{"formula": "ZnCd2C3N6", "sg": "C2/m, #12", "case": "biaxially strained by +1% in the (010) plane", "xc": "HSE06+BSE", "refractive index at 589 nm with excitons": 2.183}